Computed values

- Ti substituting for S in free-standing monolayer 2H-MoS2: r2SCAN+rVV10 + SOC (remark: such values missed their lab check) transition level above valence band (+1/0) 0.22 eV, transition level below conduction band (+1/0) 1.51 eV, transition level relative to the vacuum level (+1/0) -5.90 eV, transition level above valence band (0/-1) 1.93 eV, transition level below conduction band (0/-1) -0.20 eV, transition level relative to the vacuum level (0/-1) -4.19 eV
- a-Al2O3 between two Mo(110) contacts (6.2 extra O/nm²), O atom (bonded to 1 Si at 1.64 Å and 2 Al at 1.82 to 1.95 Å; bonded to the added Si; 3.9 Å into the amorphous Al2O3 from the electrode's outer plane) at Si on Al's site (2.9 Å into the amorphous Al2O3 from the electrode's outer plane) in a stack: LAK ΔSCF on r2SCAN geometries (remark: atoms' shifts narrowly missed their lab check; one small model of the interface; the stack has a lower, rebuilt form; includes a wider rearrangement of the stack) core-level O 1s binding-energy shift (relative to the same atom without the defect) 1.92 eV
- elemental tantalum [Im-3m], free-standing (110) slab, 3.98 nm thick,, 17-layer slab at 300 K, current in the [1-1-1] direction, from site projections within atomic spheres: r²SCAN share of the ballistic conductance (layer 1 from the top) 5.8 %, share of the ballistic conductance (layer 2 from the top) 4.6 %, share of the ballistic conductance (layer 3 from the top) 5.8 %, share of the ballistic conductance (layer 4 from the top) 6.0 %, share of the ballistic conductance (layer 5 from the top) 6.1 %, share of the ballistic conductance (layer 6 from the top) 6.2 %
- non-crystalline InGaZnO4, Zn atom (bonded to 5 O at 1.96 to 2.30 Å), defect-free, melt-quenched sample 3: r2SCAN with semicore states (remark: such values missed their lab check; a learned potential made the glass) quadrupole coupling C_Q of ⁶⁷Zn 26.8 MHz
- amorphous In-Ga-Zn-O (In:Ga:Zn = 1:2:1), O atom (bonded to 2 Ga and 1 Zn; to 1 In and 2 Ga without the defect; 2.58 Å from the defect) at an O vacancy (charge +2; the missing O was bonded to 2 Ga and 1 Zn; nearest metals Zn at 2.2 Å, Ga at 2.3 Å, Ga at 2.6 Å, Zn at 3.3 Å and Zn at 3.5 Å): r²SCAN (remark: not checked against measurements; a learned potential made the glass; without the cell's charged background, about 0.2 eV higher per unit of positive charge; with the core hole its sign may differ) initial-state O 1s binding-energy shift (relative to its element's mean in the defect-free film) -0.46 eV, initial-state O 1s binding-energy shift (relative to the same atom without the defect) -0.43 eV
- gaseous Ru(allyl)(cod)⁺, singlet, cation of: (allyl)(1,5-cyclooctadiene)ruthenium: ωB97M-V//ωB97X-D3(BJ) electronic energy of the triplet relative to the singlet 0.22 eV
- α-aluminium trifluoride, Mg_{i}: DD-RSH-CAM (remark: a lower state may be missing; the guest may have taken a host atom's site; the host's gap may be too wide; this method missed its lab check) transition level above valence band (+2/0) 11.44 eV, transition level below conduction band (+2/0) 4.08 eV
- single aluminum atom adsorbed on a suspended GaS monolayer: rev-vdW-DF2 (remark: not checked against measurements) formation energy when neutral (from fcc Al) 2.31 eV
- amorphous In-Ga-Zn-O (In:Ga:Zn = 2:2:1), Zn atom (bonded to 4 O; 3.28 Å from the defect) at interstitial H (charge -1; as H on metal; nearest metals In at 1.8 Å, Ga at 1.9 Å, Zn at 3.3 Å, In at 3.4 Å and In at 3.4 Å): LAK on r2SCAN geometries (remark: such values missed their lab check; a learned potential made the glass; usually not the lowest form at this charge; includes a lasting rearrangement of the glass; the sign means little, as η is near 1) quadrupole coupling C_Q of ⁶⁷Zn 21.8 MHz
- a-Si3N4 slab terminated by NH2 (4.3 nm⁻²) and NH (4.3 nm⁻²), reaction N-H* + MoO2Cl2 → N-MoO2Cl* + HCl at a full inhibitor layer of trichloro(propyl)silane (bound by Si(nPr)Cl3 + H* → SiC3H7Cl2* + HCl; 2.6 per nm²), 1.16 nm² supercell: HSE06-D3(BJ)//r2SCAN+rVV10 (remark: not checked against measurements; from a constrained structure, not a true saddle; its edge-sharing tetrahedra may be unusually reactive; one patch of a glass that a learned potential made; the products lie above the transition state; the slab has a lower form) transition-state energy (relative to the separated reactants) 0.13 eV
- pair of neutral O and Ar atoms in vacuum, most stable electronic state found: scalar-relativistic r2SCAN energy of the next electron configuration found above the lowest (0.1 Å apart) 0.14 eV, energy of the next electron configuration found above the lowest (0.125 Å apart) 0.16 eV, energy of the next electron configuration found above the lowest (0.15 Å apart) 0.56 eV, energy of the next electron configuration found above the lowest (0.2 Å apart) 0.11 eV, energy of the next electron configuration found above the lowest (0.25 Å apart) 0.27 eV, energy of the next electron configuration found above the lowest (0.3 Å apart) 0.37 eV
- zinc-blende InAs [F-43m], Ba on In's site: r2SCAN+rVV10 Bader charge of the Ba atom (defect charge +1) 1.33 e, Bader charge of the Ba atom (defect charge 0) 1.31 e
- beta-gallium sesquioxide [C2/m], As_{Ga}, Wyckoff position 4i, 6-fold coordinated by O, average bond length 2.00 Å: r²SCAN Bader charge of the As atom (defect charge +2) 2.86 e, Bader charge of the As atom (defect charge 0) 1.81 e
- N in place of O at the head-to-tail 90° domain wall on (011) in polar orthorhombic (Pca21) Hf0.5Zr0.5O2, a twin that exchanges b and c, by the operation (a,c,b), cations ordered in planes that alternate along a, charge -1, defect at (0.25, 0.75, 0.75) of the non-polar parent's cell, 3-fold O site, one defect per 75 Å² of wall: HSE06 on r2SCAN+rVV10 geometries (remark: not checked against measurements; the periodic cell distorts the wall's potential step; uncorrected for its images' field, which can attract the wall) size of its energy difference between the two domains 0.006 eV
- aqueous cleavage of the Si-O bond of Si(OSi(OH)3)2F-OSi(OH)3 (a cluster model of SiO2) by water (helped by H3PO4), explicit solvation by 3 further H2O, 1 mol dm⁻³ etchant, by an associative mechanism: ωB97M-V/SMD//B3LYP-D4 (remark: this method missed its lab check) electronic energy of the third intermediate relative to the separated reactants (adduct) -26.3 kJ/mol, electronic energy of the fourth transition state relative to the separated reactants (Si-O breaks) -23.2 kJ/mol, electronic energy of the product complex relative to the separated reactants -40.2 kJ/mol
- CuLi2Sn [F-43m], after r2SCAN structural relaxation: PBEsol + Boltzmann transport with a constant relaxation time (remark: the same calculation in r2SCAN missed its lab check on Hall coefficients for a constant mean free path) ordinary weak-field Hall coefficient at 295 K (negative if electron-like) 1.86 ×10⁻¹⁰ m³/C